Simulation summary

| Compound | Symmetry | System | Method | Volume [Å³/atom] |
|---|---|---|---|---|
| AlZnPdRh | P4mm | -1.5% strain applied along the [110] axis | DFT (r2SCAN) | 14 |